r2SCAN+rVV10 predicts that the reaction Cl* + H* → HCl(g) (recombinative desorption) at two top atoms that face each other across a trough (In-Cl and Sb-H) on otherwise adsorbate-free InSb(110) surface (surface cell area 1.80 nm²) has a Bader charge of the reacting In atom at the transition state of 0.65 e, a Bader charge of the reacting Sb atom at the transition state of -0.40 e, a Bader charge of the reacting H atom at the transition state of 0.14 e and a Bader charge of the reacting Cl atom at the transition state of -0.55 e.